Simulation summary

| Crystal | Symmetry | Method | Result |
|---|---|---|---|
| Ti3Ru2Rh | P4/mmm | r2SCAN meta-GGA | Ti 3d orbital occupancy per atom 2.7; occupied Ti 3d band centre relative to EF -3.00 eV; Ru 4d orbital occupancy per atom 7.4; occupied Ru 4d band centre relative to EF -3.32 eV; Rh 4d orbital occupancy per atom 8.3; occupied Rh 4d band centre relative to EF -3.72 eV |
| CaCo2CP | Cmcm | r2SCAN meta-GGA | Co 3d orbital occupancy per atom 7.9; occupied Co 3d band centre relative to EF -2.49 eV; C 2p orbital occupancy per atom 3.3; occupied C 2p band centre relative to EF -4.09 eV; P 3p orbital occupancy per atom 3.9; occupied P 3p band centre relative to EF -4.79 eV |
| (ClO2)GeF5 | C222_1 | r2SCAN+rVV10 | Ge 4s orbital occupancy per atom 0.5; occupied Ge 4s band center relative to the valence band maximum -6.50 eV; Ge 4p orbital occupancy per atom 0.7; occupied Ge 4p band center relative to the valence band maximum -3.56 eV; Cl 3p orbital occupancy per atom 2.7; occupied Cl 3p band center relative to the valence band maximum -6.69 eV |
| Ba3Al2SnSi | Imm2 | r2SCAN meta-GGA | Sn 5p orbital occupancy per atom 3.7; occupied Sn 5p band centre relative to EF -1.75 eV; Si 3p orbital occupancy per atom 3.7; occupied Si 3p band centre relative to EF -1.74 eV |
| C14H10F4I2N6 | P2_1/c | r2SCAN+rVV10 | I 5p orbital occupancy per atom 4.8; occupied I 5p band center relative to the valence band maximum -1.98 eV; F 2p orbital occupancy per atom 5.2; occupied F 2p band center relative to the valence band maximum -6.63 eV |
| Ag3SnP7 | P2_1/m | r2SCAN meta-GGA | Ag 4d orbital occupancy per atom 9.8; occupied Ag 4d band center relative to the valence band maximum -4.71 eV; Sn 5s orbital occupancy per atom 1.5; occupied Sn 5s band center relative to the valence band maximum -7.59 eV; Sn 5p orbital occupancy per atom 2.5; occupied Sn 5p band center relative to the valence band maximum -3.86 eV |
| Y6RhPd2 | Immm | r2SCAN meta-GGA | Y 4d orbital occupancy per atom 2.0; occupied Y 4d band centre relative to EF -1.59 eV; Rh 4d orbital occupancy per atom 8.4; occupied Rh 4d band centre relative to EF -2.28 eV; Pd 4d orbital occupancy per atom 9.3; occupied Pd 4d band centre relative to EF -3.66 eV |
| La2H4Po | R-3m | r2SCAN meta-GGA | Po 6p orbital occupancy per atom 4.4; occupied Po 6p band center relative to the valence band maximum -1.57 eV |
| La4AuO7 | C2/m | r2SCAN meta-GGA | O 2p orbital occupancy per atom 4.8; occupied O 2p band centre relative to EF -3.90 eV |
| La3Ir3Sb4 | I-43d | r2SCAN meta-GGA | La 5d orbital occupancy per atom 2.2; occupied La 5d band centre relative to EF -2.70 eV; La 4f orbital occupancy per atom 0.2; occupied La 4f band centre relative to EF -1.91 eV; Ir 5d orbital occupancy per atom 8.1; occupied Ir 5d band centre relative to EF -2.54 eV |
| C15H17NO4 | P2_1 | r2SCAN+rVV10 | C 2p orbital occupancy per atom 2.7; occupied C 2p band center relative to the valence band maximum -5.59 eV; H 1s orbital occupancy per atom 0.7; occupied H 1s band center relative to the valence band maximum -5.94 eV; O 2p orbital occupancy per atom 4.4; occupied O 2p band center relative to the valence band maximum -4.59 eV |
| C12H12O6P2 | P2_1/c | r2SCAN+rVV10 | C 2p orbital occupancy per atom 2.9; occupied C 2p band center relative to the valence band maximum -4.41 eV; H 1s orbital occupancy per atom 0.6; occupied H 1s band center relative to the valence band maximum -6.14 eV; P 3p orbital occupancy per atom 1.3; occupied P 3p band center relative to the valence band maximum -6.25 eV |
| MgMn4O8 | R-3m | r2SCAN+U | Mn 3d orbital occupancy per atom 4.9; occupied Mn 3d band center relative to the valence band maximum -4.28 eV; O 2p orbital occupancy per atom 5.0; occupied O 2p band center relative to the valence band maximum -3.90 eV |
| CeB2O4Cl | P-1 | r2SCAN+U | Ce 5d orbital occupancy per atom 1.1; occupied Ce 5d band center relative to the valence band maximum -4.63 eV; Ce 4f orbital occupancy per atom 1.2; occupied Ce 4f band center relative to the valence band maximum -0.25 eV; B 2p orbital occupancy per atom 1.1; occupied B 2p band center relative to the valence band maximum -7.32 eV |
| La2YAl | P4mm | r2SCAN meta-GGA | Al 3p orbital occupancy per atom 2.1; occupied Al 3p band centre relative to EF -1.63 eV |
| PbPt(SO4)2 | C2/m | r2SCAN meta-GGA | S 3p orbital occupancy per atom 1.2; occupied S 3p band center relative to the valence band maximum -7.86 eV; O 2p orbital occupancy per atom 4.8; occupied O 2p band center relative to the valence band maximum -4.76 eV |
| Li2Al(CO3)(PO4) | P2_1/m | r2SCAN meta-GGA | O 2p orbital occupancy per atom 5.0; occupied O 2p band center relative to the valence band maximum -3.01 eV |
| Mn6CoRu5 | Immm | r2SCAN meta-GGA | Mn 3d orbital occupancy per atom 5.6; occupied Mn 3d band centre relative to EF -2.67 eV; Co 3d orbital occupancy per atom 7.9; occupied Co 3d band centre relative to EF -1.90 eV; Ru 4d orbital occupancy per atom 7.4; occupied Ru 4d band centre relative to EF -2.75 eV |
| VMnRuIr | F-43m | r2SCAN meta-GGA | V 3d orbital occupancy per atom 3.8; occupied V 3d band centre relative to EF -2.89 eV; Mn 3d orbital occupancy per atom 5.5; occupied Mn 3d band centre relative to EF -3.06 eV; Ru 4d orbital occupancy per atom 7.4; occupied Ru 4d band centre relative to EF -3.08 eV |
| C6H11N2O4P | C222_1 | r2SCAN+rVV10 | O 2p orbital occupancy per atom 4.7; occupied O 2p band center relative to the valence band maximum -3.58 eV; N 2p orbital occupancy per atom 4.1; occupied N 2p band center relative to the valence band maximum -3.98 eV |
| Pd14AuIn | Amm2 | r2SCAN meta-GGA | In 5p orbital occupancy per atom 2.0; occupied In 5p band centre relative to EF -3.94 eV |
| C10H16N4Se3 | P2_1 | r2SCAN+rVV10 | C 2p orbital occupancy per atom 2.7; occupied C 2p band center relative to the valence band maximum -5.73 eV; H 1s orbital occupancy per atom 0.7; occupied H 1s band center relative to the valence band maximum -5.60 eV; N 2p orbital occupancy per atom 3.1; occupied N 2p band center relative to the valence band maximum -5.62 eV |
| Cu4SnS4 | P2_1/c | r2SCAN meta-GGA | Cu 3d orbital occupancy per atom 9.7; occupied Cu 3d band center relative to the valence band maximum -2.28 eV; Sn 5s orbital occupancy per atom 1.3; occupied Sn 5s band center relative to the valence band maximum -8.74 eV; Sn 5p orbital occupancy per atom 1.9; S 3p orbital occupancy per atom 4.8 |
| LaAgOSe | P4/nmm | r2SCAN meta-GGA | Ag 4d orbital occupancy per atom 9.8; occupied Ag 4d band center relative to the valence band maximum -3.75 eV; La 5d orbital occupancy per atom 1.2; occupied La 5d band center relative to the valence band maximum -3.31 eV; La 4f orbital occupancy per atom 0.2; occupied La 4f band center relative to the valence band maximum -2.44 eV |